According to DFT-r2SCAN, Zn₃Mo₂N₄ in P31m has an average volume per atom of 11.8 Å³/atom.
At the r2SCAN+U level, johannsenite (CaMnSi₂O₆) shows a shear modulus G of 58 GPa and a Young's modulus (Y) of 147 GPa.
At the DFT-r2SCAN level, Nb₄V₁₂SiB₉(103) surface in P4/mcc shows a specific surface energy of 3.15 J m-2.
According to DFT-r2SCAN, LaMn₂Si₂ in I4/mmm has a shear modulus G of 68 GPa and a Young's modulus (Y) of 161 GPa.